Within r2SCAN+rVV10, an unsupported 6-cation-layer HfO₂ (100) slab cleaved from the antipolar Pbca phase (hkl in the 10.0 × 5.2 × 5.0 Å cell setting, 2 NH₃/26 Å² adsorbed on each face) (remark: not checked against measurements) is found to have a longitudinal surface stress along the 5.04 Å edge of the surface cell (negative if compressive) of -0.68 N/m, a surface stress f⊥ (perpendicular to the 5.04 Å cell edge, positive for tension) of -1.63 N/m and an unsigned shear surface stress along the cell's 5.04 Å side of 0.00 N/m.
Within detailed balance with unit sticking on optB88-vdW//rev-vdW-DF2, AlF adsorbed on the Al/Ir-terminated IrAl(110) surface (remark: the same calculation in rev-vdW-DF2 missed its lab check on binding energies) is found to have a log10 of the desorption rate constant in s⁻¹ at 200 °C of -16.2, a log10 of the desorption rate constant in s⁻¹ at 300 °C of -10.6 and a log10 of the desorption rate constant in s⁻¹ at 400 °C of -6.8.
the gas-phase DEA reaction MoCl₃Br + e⁻ → MoCl₂Br + Cl⁻ was studied in ωB97M-V//ωB97X-D3(BJ) (remark: not checked against measurements), where its thermodynamic energy threshold E_thr at 0 K equals -0.27 eV.
the reaction ScCp3* → ScCp2* + (Cp)* on Al/Sc-terminated Al3Sc(111) was studied in r2SCAN+rVV10//rev-vdW-DF2 (remark: this method puts whole depositions too far uphill), where its reaction energy relative to isolated adsorbed species, without coadsorbate interactions equals -0.83 eV.
Within RPBE//rev-vdW-DF2, the reaction Ti(N(CH3)2)4(g) + 3/2 [AlI3]2(g) + 5/2 H2(g) → Al3Ti(s) + 4 CH3NCH2(g) + 9 HI(g) (remark: this method missed its lab check, putting depositions too far uphill) is found to have a reaction energy without zero-point or thermal corrections of 12.97 eV, a reaction Gibbs energy at 200 °C with all gaseous species at partial pressures of 1 bar of 6.50 eV, a reaction Gibbs energy at 300 °C with all gaseous species at partial pressures of 1 bar of 5.35 eV and a reaction Gibbs energy at 400 °C with all gaseous species at partial pressures of 1 bar of 4.21 eV.
the gas-phase reaction Pt(MeCp)Me3 + HF → Pt(MeCp)Me2F + CH4 was studied in r2SCAN-D4//PBE0-D3(BJ) (remark: not checked against measurements), where its enthalpy of reaction at 298 K equals -13.2 kJ/mol.
Within DD-RSH-CAM, a Zn-for-W substitution in 2H-WS₂ (space group P6₃/mmc) (remark: a lower state may be missing) is found to have a zero-phonon line for hole capture in charge state -2 of 1.08 eV, a relaxation energy for hole capture in charge state -2 of 0.06 eV, a luminescence peak if a centre of charge -2 captures a hole radiatively of 1.02 eV and a full width at half maximum of the emission band at room temperature for hole capture at charge -2 of 0.13 eV.
Ba (space group Fm-3m) (r2SCAN structure) was studied in r2SCAN with spin–orbit coupling + Boltzmann transport with a constant mean free path (remark: the same calculation in r2SCAN missed its lab check; the lattice has imaginary phonons at 295 K in one or more functionals), where its nH(295 K) from the magnitude of the mean Hall coefficient equals 0.221 ×10²² cm⁻³ and its Hall-effect mobility at 295 K per nm of carrier mean free path equals 7.01 cm²/(V s).